Simulation summary

## atomic H adsorbed on Si-terminated tetragonal MoSi2(112) precovered with 1.6 N(CH3)2 per nm², 1.24 nm² cell
rev-vdW-DF2 results
shortest H-Si distance (adsorbate H, surface Si): 1.51 Å

## SiH4 adsorbed on bare 4H-SiC(11-20), coverage 0.93 per nm², intact
r²SCAN+rVV10 results
remark: at best metastable, as a reacted form is lower in r2SCAN+rVV10
shortest adsorbate–surface H–Si distance: 1.77 Å
largest-magnitude change in Si-H bond length on adsorption (signed): 0.056 Å

## atomic H adsorbed on bare NiSi(010), in the setting Pnma, whose b is the shortest axis, coverage 0.89 per nm²
r²SCAN+rVV10 results
remark: the thin slab distorts; the surface is metastable, as it has a lower form
shortest adsorbate–surface H–Si distance: 1.50 Å

## atomic H on Si-precovered Ir(111) (16.5 Si/nm²), slab area 1.03 × 10⁻¹⁴ cm² per cell
rev-vdW-DF2 results
remark: the layer has a lower arrangement that the search missed; the layer is metastable
shortest H-Si distance (adsorbate H, surface Si): 1.50 Å

## SiH4 adsorbed on bare Si0.5Ge0.5(100), with buckled dimers (p(2×2)), coverage 0.82 per nm², intact
r²SCAN+rVV10 results
remark: one random arrangement of the alloy
shortest adsorbate–surface H–Si distance: 1.81 Å
largest-magnitude change in Si-H bond length on adsorption (signed): 0.081 Å

## atomic H adsorbed on Si-terminated C54-TiSi2(111) precovered with 8.8 Br per nm², slab area 1.36 × 10⁻¹⁴ cm² per cell
rev-vdW-DF2 results
remark: the surface itself rearranges; the layer has a lower arrangement that the search missed; the search may have missed a lower arrangement of the layer; may include a further rebuilding of the surface; the layer is metastable
shortest H-Si distance (adsorbate H, surface Si): 1.61 Å
shortest H-Ti distance (adsorbate H, surface Ti): 1.89 Å